Computed values

Calculations on the (101) antimony monoiodide surface [C2/m, monoclinic] with r2SCAN+rVV10 yield a surface energy of 0.15 J/m^2.

With r2SCAN meta-GGA, we obtain for the (10-12) Ac5Si3 surface [P63/mcm, hexagonal] a work function φ of 2.84 eV.

With r2SCAN meta-GGA, we obtain for the (103) ZrWMn surface [Imma, orthorhombic] a work function φ of 3.72 eV.

Calculations on Ra4Nb6O13 [P4, tetragonal] with r2SCAN meta-GGA yield a density ρ of 7.37 g/cm³, an energy relative to competing phases of 151 meV atom⁻¹ and a cohesive energy of 6.21 eV atom⁻¹.

Calculations on α-gallium orthophosphate with a search for surface states (r2SCAN) yield a calculated portion of the bandgap spanned by surface states of 0.52 eV, a calculated intrusion of filled surface bands into the bulk gap of 0.05 eV and a calculated band gap narrowing due to unoccupied surface states of 0.47 eV.

Calculations on L12 hafnium trialuminide with DFT (PBEsol) yield a shear modulus of 68 GPa and a Young's modulus (Y) of 169 GPa.

Calculations on the (100) TaCo4Al3 surface [I4/mmm, tetragonal] with r2SCAN meta-GGA yield a work function φ of 4.69 eV.

Calculations on Pd3AgAu5 [P31m, trigonal] with r2SCAN meta-GGA yield a V/N of 16.6 Å³/atom.